Calculated properties

* (010) Ta11W surface in No. 65, film 13.9 angstroms in thickness: DFT (PBEsol) E_vac − E_F 4.8 eV